Simulation summary

Task: estimate the DFT-r2SCAN result for TiRh<sub>6</sub>In<sub>5</sub> (No. 65).
Answer: elastic tensor component C<sub>11</sub> 263 GPa, elastic tensor component C<sub>12</sub> 114 GPa, elastic tensor component C<sub>13</sub> 158 GPa, elastic tensor component C<sub>22</sub> 263 GPa, elastic tensor component C<sub>23</sub> 155 GPa and elastic tensor component C<sub>33</sub> 213 GPa

Task: estimate the DFT-r2SCAN result for Tb<sub>8</sub>CoGa<sub>3</sub> (No. 186).
Answer: shear modulus 29.2 GPa, tensile modulus 74.7 GPa, ν 0.28, density 8.50 g/cc, hydrostatic bulk modulus 55.7 GPa and Ranganathan–Ostoja-Starzewski anisotropy index 0.67

Task: estimate the DFT-r2SCAN result for Mg<sub>6</sub>Pd<sub>2</sub>Au (No. 136).
Answer: interband ε<sub>2</sub> at 3 eV 6.5 and interband ε<sub>2</sub> at 5 eV 2.8

Q: What does DFT-r2SCAN give for La2Ir5Ge4 (Fmmm)?
A: The reflectance at a wavelength of 450 nm is 43 %, the reflectance at a wavelength of 550 nm is 48 %, the reflectance at a wavelength of 633 nm is 53 % and the reflectance at a wavelength of 650 nm is 55 %.